First-principles data

Task: estimate the PBEsol+DMFT result for the Mg_Cu defect in Ag2CuAlSe4 [I-4, No. 82] (1 in 4).
Answer: largest paramagnetic-state d-shell local moment at long times 0.024 μ_B and maximum short-time (τ = 0) d-shell moment 0.407 μ_B